Calculated properties

## MnPtAuZn (I$\bar{4}$m2, no. 119)
r2SCAN results
Mn-site μ$_{spin}$ magnitude (incl. SOC): 4.09 μ_B

## CsMnIO6 (P312)
r2SCAN results
Mn-site μ$_{spin}$ magnitude (incl. SOC): 2.49 μ_B

## Na3Ce2NpTe6 (C2/m)
r2SCAN+rVV10 results
Ce-site μ$_{spin}$ magnitude (incl. SOC): 1.05 μ_B
Np-site μ$_{spin}$ magnitude (incl. SOC): 3.68 μ_B
total spin magnetic moment with spin-orbit coupling: 5.87 μB per formula unit

## KBe$_{2}$PuCl$_{8}$ (R$\bar{3}$, no. 148)
r2SCAN+rVV10 results
Pu-site μ$_{spin}$ magnitude (incl. SOC): 4.56 μ_B
total spin magnetic moment with spin-orbit coupling: 4.86 μB per formula unit